## hydroxylated monoclinic HfO2(-111), with 2.3 terminal OH and 2.3 bridging OH per nm², reaction RuCp2 → Ru(C5H5)* + C5H5* (RuCp2 = bis(cyclopentadienyl)ruthenium), 1.31 nm² cell, gas at 10 Pa
transition-state theory on optB88-vdW//r2SCAN+rVV10 results
remark: r2SCAN+rVV10 missed its lab check on sticking probabilities; the adsorbed and transition states count from slightly different forms of the surface; the product can fall back, so it assumes a further step that takes 1 s; with estimated vibrations
log10 of the net rate per site in s⁻¹ at 150 °C, ignoring competing reactions: -20.6
log10 of the net rate per site in s⁻¹ at 250 °C, ignoring competing reactions: -19.2
log10 of the net rate per site in s⁻¹ at 350 °C, ignoring competing reactions: -18.2
log10 of the net rate per site in s⁻¹ at 450 °C, ignoring competing reactions: -17.4

## TiN(111) with the next layer's N sites all occupied by O, H on one in three O, and the product of WCl₅ reacting at O-H* to give O-WCl₄* and HCl, reaction WCl4* + H2 → WHCl3* + HCl, 0.93 nm² cell, gas at 10 Pa
transition-state theory on rev-vdW-DF2//r2SCAN+rVV10 results
remark: not checked against measurements; a lower path may exist; the precursor's own reaction is doubtful
log10 of the net rate per site in s⁻¹ at 150 °C, ignoring competing reactions: -10.8
log10 of the net rate per site in s⁻¹ at 250 °C, ignoring competing reactions: -8.1
log10 of the net rate per site in s⁻¹ at 350 °C, ignoring competing reactions: -6.4
log10 of the net rate per site in s⁻¹ at 450 °C, ignoring competing reactions: -5.1

## bare (0001) face of ruthenium, reaction HfCl4 → HfCl4* (between the inhibitors) at a full inhibitor layer of (dimethylamino)dimethyl(octyl)silane (bound by SiMe2(nOct)(NMe2) → SiC12H28N* + ½ H2; 1.9 per nm²), less one molecule per cell,, 1.57 nm² cell, gas at 10 Pa
transition-state theory on r2SCAN+rVV10 results
remark: not checked against measurements; from a constrained structure, not a true saddle; the inhibitors move aside, over an unknown barrier; the reference layer relaxed to a lower form; the top may be a constrained point on the way into the layer; with estimated vibrations
log10 of the net rate per site in s⁻¹ at 150 °C, ignoring competing reactions: 4.2
log10 of the net rate per site in s⁻¹ at 250 °C, ignoring competing reactions: 4.1
log10 of the net rate per site in s⁻¹ at 350 °C, ignoring competing reactions: 4.0

## Si(110) at 1 ML H coverage (one H on every top-layer Si), reaction Si-H* + MoOCl4 → Si-MoOCl3* + HCl, 1.25 nm² cell, gas at 10 Pa
transition-state theory on optB88-vdW//r2SCAN+rVV10 results
remark: r2SCAN+rVV10 missed its lab check on sticking probabilities; a lower path may exist; a spin crossing wasn't calculated; an electron probably moves on adsorption; its electronic state is in doubt
log10 of the net rate per site in s⁻¹ at 150 °C, ignoring competing reactions: -7.5
log10 of the net rate per site in s⁻¹ at 250 °C, ignoring competing reactions: -5.6
log10 of the net rate per site in s⁻¹ at 350 °C, ignoring competing reactions: -4.3
log10 of the net rate per site in s⁻¹ at 450 °C, ignoring competing reactions: -3.4